First-principles data

| Crystal | Symmetry | System | Functional | Remark | Result |
|---|---|---|---|---|---|
| ScRuP | P-62m | Hf substituting for Sc, 16.7% Hf | PBE | - | N(E) within ~0.4 eV of E$_F$ 0.412 states/eV per atom |
| WGeSi | I4mm | neutral W-on-Ge antisite, 27-atom cell, from the pure elements | LDA | doubtful: it includes the strain energy of another functional's geometry | formation enthalpy 2.80 eV |
| AgW$_4$ | No. 139 | gold substitutional on silver, site fraction 1/5 | PET-OMAD-S (machine-learned potential) | - | substitutional energy -0.87 eV |
| CoPt2CuAl8 | Cmmm | - | SCAN | doubtful: it includes the strain energy of another functional's geometry | formation energy -0.57 eV atom⁻¹ |
| Na$_3$OCl | No. 221 | neutral oxygen vacancy, 35-site supercell, all Δμ = 0 relative to the elemental phases | MACE-MPA-0+D3(BJ) (machine-learned potential) | - | formation enthalpy 5.63 eV |
| AlGa$_3$In$_2$As$_6$ | No. 6 | neutral arsenic-on-indium antisite (site 1 of 2), 24-site supercell, all Δμ = 0 relative to the elemental phases | optB88-vdW | doubtful: it includes the strain energy of another functional's geometry | formation enthalpy 1.43 eV |
| D022 VAl3 | I4/mmm | - | LDA | - | N(E) within ~0.4 eV of E$_F$ 0.311 states/eV per atom |
| L12 AlFe3 | Pm-3m | (111) surface, 10.4 Å film | r²SCAN+rVV10 | - | total magnetic moment per atom 1.84 Bohr magnetons per atom |